formula, space group, case, method, remark, ΔEf [eV per atom], experiment
CdHg3S2Te2, Cmm2, -, MACE-MPA-0 (machine-learned potential), -, -0.2, -
ZnBaF4, Cmc2_1, -, DFT-PBEsol, -, -3.1, -
ScLaSi2O7, C2, -, DFT-PBEsol, doubtful: it includes the strain energy of another functional's geometry, -3.3, -
RuCo2NiSi8, P2/m, -, DFT-PBEsol, doubtful: it includes the strain energy of another functional's geometry, -0.5, -
Bi2SbGaTe6, Cm, "freestanding sheet, 1 layer", MACE-MPA-0 (machine-learned potential), doubtful: it includes the strain energy of another functional's geometry, -0.2, -
TaNbO5, Pmn21, -, DFT-PBE, doubtful: it includes the strain energy of another functional's geometry, -2.8, -
GaIn5Te5Se, -, freestanding sheet, PBE+rVV10L, doubtful: it includes the strain energy of another functional's geometry, -0.2, -
ordered MgS0.5Se0.25Te0.25, P3m1, -, DFT-PBEsol, -, -1.2, -
VHfSe4, C2/m, -, MACE-MPA-0 (machine-learned potential), doubtful: it includes the strain energy of another functional's geometry, -1.0, -
ferroelectric orthorhombic ZrO2, -, -, AM05, doubtful: it includes the strain energy of another functional's geometry, -3.5, ZrO2 (phase not stated): formation enthalpy = -1098 kJ/mol (298.15 K)
AlGaInP3, P3m1, -, revPBE, doubtful: it includes the strain energy of another functional's geometry, -0.4, -
Hf2TiSnS8, Cm, -, DFT-r2SCAN, doubtful: it includes the strain energy of another functional's geometry, -1.4, -